(001) rock-salt zirconium nitride surface [Fm-3m], 11.5 Å thick
functional: PBE
work function: 2.34 eV
lab value: ZrN (Fm-3m): work function 3.9 eV

GeSe2 (germanium diselenide) [Pa-3], (110) surface plane, 7.2 Å thick
functional: PBEsol
work function: 4.81 eV

NiAl (nickel monoaluminide), slab model of the (110) surface, ca. 12 Å thick
functional: PBE
work function: 4.77 eV

Ge2NbSi2W, slab model of the (100) surface, film thickness ~12 Å, plane indexed on the ordered lattice, Pt replacing the outermost Ge atoms
functional: rev-vdW-DF2
work function: 5.02 eV

(10-10) MgZn2-type Re2Y surface, 9.4 Å thick
functional: AM05
work function: 2.46 eV

TaNbW2 [C2/c], (001) surface, 4.6 Å film
functional: LDA
work function: 4.47 eV

(0001) alpha-cobalt surface [P6_3/mmc], 15.8 Å thick
functional: LDA
work function: 4.38 eV
lab value: work function 5.2 eV (single crystal, (0001) face, angle-resolved photoemission)

NbS4W [Cm], nanosheet, 3 ML
functional: r2SCAN+rVV10
work function: 6.12 eV

(110) α-tungsten monoboride surface, 6.6 Å thick
functional: PBEsol
work function: 4.71 eV

MnSe [Fm-3m], (001) surface, 5.2 Å film
functional: PBEsol
remark: not the ground state
work function: 4.49 eV

InSbTe3 [R3m], sheet, 2 layers
functional: PBE+D3(BJ)
remark: doubtful
work function: 4.50 eV

(010) GeNi2Si surface [P2_1/m], 5.1 Å thick
functional: PBE
work function: 4.52 eV

VBGe2 [P3m1], (11-20) surface, 7.2 Å film
functional: LDA
work function: 4.65 eV

(001) rock-salt niobium monocarbide surface [Fm-3m], 13.4 Å thick
functional: r²SCAN
work function: 3.63 eV
lab value: NbC (Fm-3m): work function 3.8 eV

(001) beta-iron monoboride surface [Pnma], 4.0 Å thick
functional: PBE
work function: 4.73 eV
lab value: FeB (Pnma): work function 3.6 eV

LaPd2As2 [I4/mmm], (100) surface, 4.3 Å film
functional: PBE
work function: 4.49 eV